Computed values

IrGe (Pnma, #62) by r2SCAN meta-GGA → net spin moment 0.00 μB per atom